Computed values

crystal; case; functional; remark; result
gas-phase reaction SiH3N(CH3)2 → SiHN(CH3)2 + H2; -; optB88-vdW//PBE0-D3(BJ); not checked against measurements; reaction enthalpy at 298 K 131.6 kJ/mol
sublimation Ga2(C3H7S)6(s) → Ga2(C3H7S)6(g) (C3H7S has SMILES CC(C)[S-]); molecular crystal, space group P-1, 1 formula unit per primitive cell, hypothetical packing copied from the Al analogue, an ordered model of a disordered crystal; r2SCAN-D4//rev-vdW-DF2; the same calculation in rev-vdW-DF2 missed its lab check on differences between like compounds; "static sublimation energy without vibrational contributions 143.2 kJ/mol; Δ_subH at 298 K (approximated by static Δ_subE − 2RT) 138.3 kJ/mol; D4 contribution to ΔE_sub (static) 98.9 kJ/mol"
aqueous oxidation of the Si-H bond of Si(AsH2)(SiH3)(OH)-H (a cluster model of silicon with arsenic) by H2O2; stepwise oxidative pathway, 1 M etchant, 3 added explicit waters; LC-ωPBE-D3(BJ)/SMD//B3LYP-D4; "this method missed its lab check; in ωB97M-V/SMD it lies below a neighboring minimum, so is no barrier from that side"; relative Gibbs energy of TS1 (Si-O bond forming and H transfer, 25 °C, separated reactants taken as zero) 68.2 kJ/mol
H_i in a-In-Ga-O (In:Ga = 1:2); realization no. 7 of the 180-atom cell; r2SCAN + transition-state theory; "a learned potential made the glass; the activation energy is too high, to judge by measurements"; "activation energy for defect diffusion (charge +1, 100–400 °C) 1.23 eV; log10 of the pre-exponential factor of the diffusion coefficient in cm²/s, q = +1, from 100 to 400 °C -2.1"